Simulation summary

Zr5O2N5 (space group Cm) | DFT (r2SCAN) | elastic constant (C11): 454 GPa | elastic constant (C12): 126 GPa | elastic constant (C13): 160 GPa | elastic constant (C22): 522 GPa | elastic constant (C23): 124 GPa | elastic constant (C33): 350 GPa
MgCrSF5 (space group P1) | r2SCAN+U | elastic constant (C45): 0.2 GPa | elastic constant (C46): -4.4 GPa | elastic constant (C56): -0.5 GPa
LaNiSnSi (space group Cmcm) | DFT (r2SCAN) | elastic constant (C44): 69.4 GPa | elastic constant (C55): 49.3 GPa | elastic constant (C66): 39.6 GPa
CaFe2O4-type BaDy2S4 | r2SCAN+rVV10 | elastic constant (C11): 99.8 GPa | elastic constant (C12): 38.5 GPa | elastic constant (C13): 40.9 GPa | elastic constant (C22): 128 GPa | elastic constant (C23): 51.6 GPa | elastic constant (C33): 118 GPa
FePd8Au2 (space group C2/m) | DFT (r2SCAN) | elastic constant (C46): -2.2 GPa
Rb3NaPbO4 (space group P21/c) | DFT (r2SCAN) | elastic constant (C44): 15.3 GPa | elastic constant (C55): 15.5 GPa | elastic constant (C66): 17.6 GPa | elastic constant (C15): 2.1 GPa | elastic constant (C25): -3.3 GPa | elastic constant (C35): 1.3 GPa
Y2CoIrAl4 (space group Amm2) | DFT (r2SCAN) | elastic constant (C11): 162 GPa | elastic constant (C12): 93.4 GPa | elastic constant (C13): 63.3 GPa | elastic constant (C22): 186 GPa | elastic constant (C23): 65.6 GPa | elastic constant (C33): 127 GPa
CuC2NH2Br (space group P-1) | r2SCAN+rVV10 | elastic constant (C11): 34.0 GPa | elastic constant (C12): 13.5 GPa | elastic constant (C13): 14.0 GPa | elastic constant (C22): 20.4 GPa | elastic constant (C23): 19.0 GPa | elastic constant (C33): 44.0 GPa
Ca3ScGa4 (space group P4/mmm) | DFT (r2SCAN) | elastic constant (C11): 67.0 GPa | elastic constant (C12): 39.7 GPa | elastic constant (C13): 41.4 GPa | elastic constant (C33): 65.7 GPa | elastic constant (C44): 50.1 GPa | elastic constant (C66): 52.8 GPa
BaAg7Al5 (space group Imm2) | DFT (r2SCAN) | elastic constant (C11): 144 GPa | elastic constant (C12): 50.6 GPa | elastic constant (C13): 53.1 GPa | elastic constant (C22): 139 GPa | elastic constant (C23): 47.1 GPa | elastic constant (C33): 141 GPa
SrSn2Cl6·5H2O (space group C2/c) | r2SCAN+rVV10 | elastic constant (C44): 10.5 GPa | elastic constant (C55): 9.5 GPa | elastic constant (C66): 10.0 GPa | elastic constant (C15): 3.5 GPa | elastic constant (C25): 0.9 GPa | elastic constant (C35): -0.2 GPa
CuZn2IrO6 (space group P21/c) | DFT (r2SCAN) | elastic constant (C46): 19.9 GPa